{"compound": "amorphous InGaO_x (In/Ga = 2/1)", "system": "Ga atom (bonded to 5 O at 1.85 to 2.24 Å), quenched, defect-free, sample ID 5", "method": "r²SCAN with semicore states", "remark": "such values missed their lab check; a learned potential made the glass", "C_Q(⁷¹Ga) [MHz]": 18.2}
{"compound": "amorphous GaZnO_x (Ga/Zn = 1/1)", "system": "Ga atom (bonded to 4 O; 3.40 Å from the defect) at an O vacancy with one H 2.2 Å away (charge -1; as H on metal; the missing O was bonded to 1 Ga and 3 Zn; the metals nearest to the vacant site are Ga at 1.5 Å, Zn at 1.7 Å, Zn at 1.8 Å, Zn at 2.0 Å and Ga at 3.3 Å)", "method": "LAK on r²SCAN geometries", "remark": "such values missed their lab check; a learned potential made the glass; metals trap two of the electrons", "C_Q(⁷¹Ga) [MHz]": -18.1}
{"compound": "amorphous GaZnO_x (Ga/Zn = 5/1)", "system": "Ga atom (bonded to 5 O; to 4 O without the defect; 2.59 Å from the defect) at interstitial H (charge -1; as a hydroxyl; nearest metals Ga at 2.4 Å, Ga at 2.6 Å, Zn at 2.6 Å, Ga at 2.7 Å and Zn at 2.9 Å)", "method": "HSE06 on r²SCAN geometries", "remark": "such values missed their lab check; a learned potential made the glass; metals trap two of the electrons; includes a lasting rearrangement of the glass", "C_Q(⁷¹Ga) [MHz]": 27.3}
{"compound": "amorphous InGaO_x (In/Ga = 1/5)", "system": "Ga atom (bonded to 5 O; 3.82 Å from the defect) at an O vacancy holding one H (charge -1; as H on metal; the missing O was bonded to 1 In and 2 Ga; nearest metals Ga at 1.8 Å, In at 2.1 Å, Ga at 2.1 Å, Ga at 3.4 Å and Ga at 3.6 Å)", "method": "LAK on r²SCAN geometries", "remark": "such values missed their lab check; a learned potential made the glass; metals trap two of the electrons, and in HSE06 such forms are almost never as stable as charge +1", "C_Q(⁷¹Ga) [MHz]": -12.3}
{"compound": "amorphous 1:3:2 indium-gallium-zinc oxide", "system": "Ga atom (bonded to 4 O; 2.83 Å from the defect) at an O vacancy (charge 0; the missing O was bonded to 1 In and 2 Ga; nearest metals Ga at 1.8 Å, In at 1.8 Å, Ga at 2.8 Å, Ga at 3.3 Å and Zn at 3.3 Å)", "method": "r2SCAN meta-GGA", "remark": "such values missed their lab check; a learned potential made the glass", "C_Q(⁷¹Ga) [MHz]": -13.1, "asymmetry η_Q of the quadrupole coupling tensor": 0.48}
{"compound": "a-Ga2O3", "system": "Ga atom (with a share of the trapped electrons; neighbours O at 1.87, 1.90 and 1.97 Å; nearest metal Ga at 2.49 Å; 1.63 Å from the defect) at an O vacancy (charge 0; the missing O was bonded to 2 Ga; nearest metals Ga at 1.4 Å, Ga at 1.6 Å, Ga at 2.7 Å, Ga at 3.6 Å and Ga at 3.6 Å)", "method": "r2SCAN meta-GGA", "remark": "such values missed their lab check; a learned potential made the glass; the sign means little, as η is near 1", "C_Q(⁷¹Ga) [MHz]": 27.0, "asymmetry η_Q of the quadrupole coupling tensor": 0.95}
{"compound": "amorphous 1:3:6 indium-gallium-zinc oxide", "system": "Ga atom (bonded to 4 O; 3.99 Å from the defect) at interstitial H (charge -1; as H on metal; nearest metals Zn at 1.7 Å, Ga at 1.9 Å, Ga at 2.8 Å, In at 2.8 Å and Zn at 2.9 Å)", "method": "r2SCAN meta-GGA", "remark": "such values missed their lab check; a learned potential made the glass; usually not the lowest form at this charge", "C_Q(⁷¹Ga) [MHz]": 9.6, "asymmetry η_Q of the quadrupole coupling tensor": 0.59}
{"compound": "amorphous GaZnO_x (Ga/Zn = 1/2)", "system": "Ga atom (bonded to 4 O; 3.62 Å from the defect) at an O vacancy (charge +2; the missing O was bonded to 4 Zn; nearest metals Zn at 1.9 Å, Zn at 2.1 Å, Zn at 2.4 Å, Zn at 3.0 Å and Zn at 3.3 Å)", "method": "LAK on r²SCAN geometries", "remark": "such values missed their lab check; a learned potential made the glass", "C_Q(⁷¹Ga) [MHz]": 18.6}
{"compound": "a-InGaZnO4", "system": "Ga atom (bonded to 4 O; 3.11 Å from the defect) at interstitial H (charge -1; as H on metal; nearest metals In at 1.8 Å, In at 2.2 Å, Zn at 2.4 Å, Ga at 3.1 Å and Ga at 3.3 Å)", "method": "LAK on r²SCAN geometries", "remark": "such values missed their lab check; a learned potential made the glass; usually not the lowest form at this charge; includes a lasting rearrangement of the glass", "C_Q(⁷¹Ga) [MHz]": -18.0}
{"compound": "amorphous GaZnO_x (Ga/Zn = 2/1)", "system": "Ga atom (bonded to 4 O; 3.76 Å from the defect) at interstitial H (charge -1; as H on metal; nearest metals Ga at 1.7 Å, Ga at 1.8 Å, Zn at 2.7 Å, Zn at 3.0 Å and Ga at 3.1 Å)", "method": "r2SCAN meta-GGA", "remark": "such values missed their lab check; a learned potential made the glass; usually not the lowest form at this charge", "C_Q(⁷¹Ga) [MHz]": -18.3, "asymmetry η_Q of the quadrupole coupling tensor": 0.74}
{"compound": "amorphous Ga-Zn oxide (Ga:Zn = 1:5)", "system": "Ga atom (bonded to 4 O; 3.60 Å from the defect) at an O vacancy (charge 0; the missing O was bonded to 2 Ga and 1 Zn; nearest metals Ga at 1.6 Å, Ga at 1.8 Å, Zn at 2.5 Å, Zn at 3.0 Å and Zn at 3.4 Å)", "method": "LAK on r²SCAN geometries", "remark": "such values missed their lab check; a learned potential made the glass", "C_Q(⁷¹Ga) [MHz]": -15.4}
{"compound": "amorphous InGaO_x (In/Ga = 1/2)", "system": "Ga atom (bonded to 5 O; 3.28 Å from the defect) at an O vacancy holding one H (charge -1; as H on metal; the missing O was bonded to 3 Ga; nearest metals Ga at 1.9 Å, Ga at 2.1 Å, Ga at 2.4 Å, Ga at 2.7 Å and Ga at 3.4 Å)", "method": "r2SCAN meta-GGA", "remark": "such values missed their lab check; a learned potential made the glass; it may ionize in a larger cell; metals trap two of the electrons, and in HSE06 such forms are almost never as stable as charge +1", "C_Q(⁷¹Ga) [MHz]": 21.3, "asymmetry η_Q of the quadrupole coupling tensor": 0.61}
{"compound": "amorphous In-Ga oxide (In:Ga = 1:1)", "system": "Ga atom (bonded to 5 O; 3.33 Å from the defect) at interstitial H (charge -1; as H on metal; nearest metals In at 1.8 Å, In at 2.2 Å, In at 2.5 Å, Ga at 3.0 Å and Ga at 3.2 Å)", "method": "r2SCAN meta-GGA", "remark": "such values missed their lab check; a learned potential made the glass; usually not the lowest form at this charge", "C_Q(⁷¹Ga) [MHz]": 10.2, "asymmetry η_Q of the quadrupole coupling tensor": 0.43}
{"compound": "amorphous In-Ga-Zn oxide (In:Ga:Zn = 1:4:1)", "system": "Ga atom (bonded to 5 O; 3.70 Å from the defect) at interstitial H (charge +1; as a hydroxyl; nearest metals Ga at 2.4 Å, Zn at 2.5 Å, Ga at 3.1 Å, Ga at 3.2 Å and Ga at 3.3 Å)", "method": "HSE06 on r²SCAN geometries", "remark": "such values missed their lab check; a learned potential made the glass; includes a lasting rearrangement of the glass", "C_Q(⁷¹Ga) [MHz]": -7.4}
{"compound": "amorphous 2:3:1 indium-gallium-zinc oxide", "system": "Ga atom (bonded to 4 O; to 5 O without the defect; 2.56 Å from the defect) at an O vacancy (charge +2; the missing O was bonded to 3 In and 1 Ga; nearest metals In at 2.4 Å, In at 2.4 Å, In at 2.5 Å, Ga at 2.6 Å and Ga at 2.6 Å)", "method": "HSE06 on r²SCAN geometries", "remark": "such values missed their lab check; a learned potential made the glass; includes a lasting rearrangement of the glass", "C_Q(⁷¹Ga) [MHz]": 10.9}
{"compound": "amorphous 1:2:1 indium-gallium-zinc oxide", "system": "Ga atom (bonded to 4 O; 3.27 Å from the defect) at interstitial H (charge -1; as a hydroxyl; nearest metals Ga at 2.5 Å, In at 2.7 Å, In at 3.0 Å, Ga at 3.1 Å and Zn at 3.1 Å)", "method": "HSE06 on r²SCAN geometries", "remark": "such values missed their lab check; a learned potential made the glass; it may ionize in a larger cell; metals trap two of the electrons, and in HSE06 such forms are almost never as stable as charge +1; the sign means little, as η is near 1", "C_Q(⁷¹Ga) [MHz]": -11.1}
{"compound": "amorphous 2:1:3 indium-gallium-zinc oxide", "system": "Ga atom (bonded to 4 O; 3.51 Å from the defect) at an O vacancy (charge +2; the missing O was bonded to 2 In and 2 Zn; nearest metals In at 2.3 Å, In at 2.6 Å, Zn at 2.7 Å, Zn at 3.0 Å and Zn at 3.1 Å)", "method": "r2SCAN meta-GGA", "remark": "such values missed their lab check; a learned potential made the glass", "C_Q(⁷¹Ga) [MHz]": -7.0, "asymmetry η_Q of the quadrupole coupling tensor": 0.69}
{"compound": "amorphous In-Ga-Zn oxide (In:Ga:Zn = 5:1:3)", "system": "Ga atom (neighbours O at 1.81, 1.82 and 1.85 Å; H at 1.65 Å; nearest metal Zn at 3.07 Å; 1.65 Å from the defect) at an O vacancy holding one H (charge +1; as H on metal; the missing O was bonded to 1 In, 1 Ga and 1 Zn; nearest metals Ga at 1.7 Å, Zn at 1.8 Å, In at 2.3 Å, Zn at 3.4 Å and In at 3.5 Å)", "method": "HSE06 on r²SCAN geometries", "remark": "such values missed their lab check; a learned potential made the glass", "C_Q(⁷¹Ga) [MHz]": 15.4, "asymmetry η_Q of the quadrupole coupling tensor": 0.84}
{"compound": "amorphous 3:1:1 indium-gallium-zinc oxide", "system": "Ga atom (neighbours O at 1.83, 1.84, 1.92 and 2.01 Å; H at 1.79 Å; nearest metal Ga at 2.99 Å; 1.79 Å from the defect) at an O vacancy with one H 2.1 Å away (charge -1; as H on metal; the missing O was bonded to 1 In and 3 Zn; the metals nearest to the vacant site are Zn at 1.6 Å, Zn at 1.9 Å, In at 2.0 Å, Zn at 2.7 Å and Zn at 3.3 Å)", "method": "LAK on r²SCAN geometries", "remark": "such values missed their lab check; a learned potential made the glass; it may ionize in a larger cell; metals trap two of the electrons, and in HSE06 such forms are almost never as stable as charge +1", "C_Q(⁷¹Ga) [MHz]": -25.4, "asymmetry η_Q of the quadrupole coupling tensor": 0.09}